a free-standing (101) film of 6 cation layers cut from tetragonal (P42/nmc) HfO2, indexed on a 3.6 × 3.6 × 5.2 Å cell, bare, doped with 2 Y for Hf and 1 O vacancy per 45 Å² cell, dopants in the outermost cation layer by r²SCAN+rVV10 (remark: not checked against measurements; the doped film is only metastable) → mean effective coordination number of Y 6.4, mean bond length of Y 2.338 Å, mean Bader charge of Y 2.26 e, shortest distance from Y to Y 3.50 Å, shortest distance from Y to O vacancy 4.05 Å, mean change in the bond vectors far from the dopants 0.02 Å
a free-standing (001) film of 6 cation layers cut from polar orthorhombic (Pca21) Hf0.5Zr0.5O2, polar axis c, Hf and Zr in alternate planes, 1×2 cell, with 2 × (OH⁻ added on the positive face and H⁺ added on the negative face), doped with 2 Y for Hf and 1 O vacancy per 53 Å² cell, dopants in the outermost cation layer at the polarization's positive face by r²SCAN+rVV10 (remark: not checked against measurements; includes a lasting rearrangement of the host) → mean effective coordination number of Y 5.8, mean bond length of Y 2.289 Å, mean Bader charge of Y 2.25 e, shortest distance from Y to Y 3.68 Å, shortest distance from Y to O vacancy 1.91 Å, mean change in the bond vectors far from the dopants 0.01 Å
a free-standing (01-12) film of 8 cation layers cut from α (corundum, R-3c) Al2O3, indexed on a 4.8 × 4.8 × 13.0 Å cell, 2×2 cell, bare, doped with 1 Y for Al per 97 Å² cell, dopants in the middle layers by r²SCAN+rVV10 (remark: not checked against measurements) → mean effective coordination number of Y 5.4, mean bond length of Y 2.137 Å, mean Bader charge of Y 2.18 e, mean change in the bond vectors far from the dopants 0.02 Å
a free-standing (101) film of 6 cation layers cut from tetragonal (P42/nmc) ZrO2, indexed on a 3.6 × 3.6 × 5.2 Å cell, bare, doped with 2 Y for Zr and 1 O vacancy per 45 Å² cell, dopants in the second cation layer by r²SCAN+rVV10 (remark: not checked against measurements) → mean effective coordination number of Y 7.6, mean bond length of Y 2.324 Å, mean Bader charge of Y 2.26 e, shortest distance from Y to Y 3.63 Å, shortest distance from Y to O vacancy 4.05 Å, mean change in the bond vectors far from the dopants 0.03 Å